Calculated properties

We ran r2SCAN meta-GGA on Ba5Sc2Hf2O11F2 (space group #139) and found that its mean atomic volume is 15.3 Å3/atom. We ran r2SCAN meta-GGA on NaTh2S3 (space group P63/mmc) and found that its mean atomic volume is 23.9 Å3/atom. When sodium dysprosium rhenium oxide (Na2DyReO6) (space group #14) (ion: H, by: interstitial, directions: 3) is calculated with a learned potential (on structures that it relaxed and DFT didn't), the MLFF-predicted migration energy Em for 3D diffusion of H_i is 0.60 eV. We ran HSE06 hybrid DFT on BaSr2Ti2O7 (space group I4/mmm) and found that its calculated bandgap energy is 3.38 eV. When a (012)-oriented surface of GdYGa18B4N24 (space group #1) is calculated with r2SCAN meta-GGA, the surface formation energy is 1.30 J/m2. We ran RPBE on a (0001)-oriented surface of Hf2CS2 (space group #164) (slab: large) and found that its energy of hydrogen adsorption with the revised Perdew–Burke–Ernzerhof (RPBE) functional is 0.37 eV. When NaHfPd6 (space group P4/mmm) is calculated with r2SCAN meta-GGA, the volumetric mass density is 11.01 g/cc, the energy above the convex hull of competing phases is 38 meV/atom, the cohesive energy is 4.49 eV per atom and the DOS at EF is 0.74 per eV per atom. When sodium bismuth oxide (Na3BiO4) (space group #13) is calculated with r2SCAN+rVV10, the heat of formation is -1.59 eV per atom. As measured, it has a formation enthalpy of -288 kcal/mol (298 K). When a (10-1)-oriented surface of Na3VO4 (sodium orthovanadate) (space group #2) is calculated with r2SCAN meta-GGA, the surface formation energy is 0.48 J/m2. When ZnI2 (space group P1) is calculated with r2SCAN+rVV10, the volumetric mass density is 4.93 g/cc and the cohesive energy is 2.16 eV per atom. When ZnI2 (I41/acd) is measured, the cohesive energy is 132 kcal/mol. When ZnI2 (hexagonal) is measured, the density is 4.7364 g/cm³ (298 K). We ran r2SCAN+U+rVV10 on cadmium indium selenide (Cd2In2Se5) (space group #160) and found that its calculated Eg (direct) is 0.19 eV. We ran r2SCAN+rVV10 on a (110)-oriented surface of lanthanum bismuth tantalum oxide (La2BiTaO7) (space group #63) (against: InP) (remark: about 0.9 eV more on a face of like energy; a learned potential puts a cut that couldn't be used 0.23 J/m² lower; the crystal distorts in a learned potential) and found that its ionization potential (semilocal DFT) is 3.89 eV and its semi-local DFT electron affinity (EA) is 1.00 eV. We ran r2SCAN meta-GGA on sodium scandium indium selenide (Na2ScInSe4) (space group #10) and found that its mean atomic volume is 23.6 Å3/atom. We ran r2SCAN meta-GGA on a (001)-oriented surface of cesium gold telluride (CsAuTe) (space group #51) and found that its surface formation energy is 0.10 J/m2. When MgNb2O6 (magnesium niobate) (space group #143) is calculated with r2SCAN meta-GGA, the volumetric mass density is 4.89 g/cc, the energy above the convex hull of competing phases is 52 meV/atom and the cohesive energy is 6.45 eV per atom. As measured, MgNb2O6 (magnocolumbite, Pbcn) has a density of 4.99 g/cm³. When cubic tin tungstate is calculated with HSE06 hybrid DFT, the heat of formation is -1.84 eV per atom. Measurements on SnWO4 (phase not stated) find a formation enthalpy of -1163 kJ/mol, or -2.009 eV/atom (298 K). When sodium aluminum hydride (Na3Al2H9) (space group #176) is calculated with G0W0 from r2SCAN, the calculated G0W0 band gap is 5.56 eV. We ran r2SCAN meta-GGA on platinum tin antimonide (Pt6SnSb) (space group #99) and found that its volumetric mass density is 16.85 g/cc, its energy above the convex hull of competing phases is 42 meV/atom, its cohesive energy is 5.27 eV per atom and its DOS at EF is 0.49 per eV per atom. When Cu3WSbSe3 (space group #160) is calculated with r2SCAN meta-GGA, the magnetic moment per atom is 0.00 μ_B/atom. When Hf4Zr3SbO16 (space group #1) is calculated with r2SCAN meta-GGA, the heat of formation is -3.42 eV per atom. We ran r2SCAN meta-GGA on yttrium zirconium tin antimonide (Y3Zr2Sn2Sb) (space group #139) and found that its compression modulus is 71 GPa. We ran HSE06 hybrid DFT on NaCaHO (space group #6) and found that its calculated Eg (direct) is 5.05 eV. We ran r2SCAN+rVV10 on rock-salt indium nitride and found that its compression modulus is 191 GPa. Experiment gives InN (Fm-3m) a bulk modulus of 163 GPa (rock-salt, high-pressure phase, zero-pressure value, energy-dispersive XRD). When ZnIn2GeN4 (space group #111) is calculated with r2SCAN+rVV10, the magnetic moment per atom is 0.00 μ_B/atom.